Computed values

amorphous InGaZnO4, O atom (bonded to 1 In and 2 Ga; to 1 In, 1 Ga and 1 Zn without the defect; 2.71 Å from the defect) at interstitial H (charge -1; as H on metal; nearest metals Zn at 1.7 Å, In at 1.9 Å, Zn at 2.6 Å, Zn at 3.4 Å and Ga at 3.4 Å) by LAK on r²SCAN geometries (remark: such values missed their lab check; a learned potential made the glass; usually not the lowest form at this charge) → C_Q(¹⁷O) 3.57 MHz
amorphous phase of In-Ga-Zn-O with 1:3:2 cation stoichiometry, O atom (bonded to 2 In and 1 Zn at 1.92 to 2.11 Å), defect-free quenched configuration #5 by r²SCAN with semicore states (remark: such values missed their lab check; a learned potential made the glass) → C_Q(¹⁷O) 5.33 MHz
amorphous Ga-Zn oxide (Ga:Zn = 1:2), O atom (bonded to 1 Ga and 3 Zn; 2.79 Å from the defect) at interstitial H (charge -1; as H on metal; nearest metals Zn at 1.6 Å, Zn at 1.8 Å, Ga at 2.8 Å, Ga at 2.9 Å and Ga at 3.1 Å) by LAK on r²SCAN geometries (remark: such values missed their lab check; a learned potential made the glass; usually not the lowest form at this charge) → C_Q(¹⁷O) 2.14 MHz
amorphous phase of In-Ga-Zn-O with 2:1:1 cation stoichiometry, O atom (bonded to 1 In and 2 Ga; 2.89 Å from the defect) at an O vacancy (charge +2; the missing O was bonded to 3 In and 1 Zn; nearest metals In at 2.2 Å, In at 2.2 Å, In at 2.4 Å, Zn at 2.9 Å and In at 3.6 Å) by LAK on r²SCAN geometries (remark: such values missed their lab check; a learned potential made the glass; includes a lasting rearrangement of the glass) → C_Q(¹⁷O) 4.37 MHz